Simulation summary

Calculations on Fm-3m K2Se(110) on F-43m GaP(110) with r2SCAN+rVV10 yield a work of interfacial separation of 0.664 J/m2, a shortest interatomic distance across the interface of 2.47 Å and a potential step due to the interface dipole of -2.53 eV.
With r2SCAN+rVV10, we obtain for P63/mmc InGaO3(0001) on I-42d SiO2(110) a shortest interatomic distance across the interface of 1.60 Å.